Within r²SCAN, Si diffusion along the coincidence interface of Rh(111) with Al-terminated α-Al2O3(0001) (matched at 3:1 surface cells, rotated by 30°, Al2O3 strained by -2.2% and -2.2%) (remark: this method missed its lab check; an idealized interface; the cell's two interfaces act on each other across the thin layer) is found to have a migration barrier of the Si_Rh–V_Rh complex in the [-101] direction of 1.09 eV, a migration barrier of the Si_Rh–V_Rh complex in the [1-21] direction of 1.09 eV, a silicon interstitial or interstitialcy migration barrier in the [-101] direction of 2.38 eV and a silicon interstitial or interstitialcy migration barrier in the [1-21] direction of 2.38 eV.